{"compound": "O vacancy with added 2 H near the interface of SiO2 on the polar faces of 4H-SiC (model 3)", "system": "0.8 Å deep in amorphous SiO2 measured from interface 1, SiO2 on the (0001) Si face of 4H-SiC", "method": "HISS", "remark": "one site in one model; the same calculation in HSE06 missed its lab check", "trap energy ET − EV for the +2/0 transition, with EV of 4H-SiC [eV]": 1.13}